optB88-vdW run on TaVO5 (P2_1/m) (remark: doubtful: the cell's symmetry or starting geometry may have kept it from a lower structure) finished: theoretical lowest direct band-gap energy E_dir = 2.095 eV
hybrid DFT (HSE06) run on WMoSeTe2S (P3m1) finished: theoretical lowest direct band-gap energy E_dir = 1.234 eV
hybrid DFT (HSE06) run on PtZrTiS6, free-standing 2D crystal, under an in-plane biaxial strain of +0.75% finished: theoretical lowest direct band-gap energy E_dir = 2.053 eV
HSE06@PBE run on WMoO6 (Pmm2), biaxially strained by -2.4% in the (001) plane finished: theoretical lowest direct band-gap energy E_dir = 2.546 eV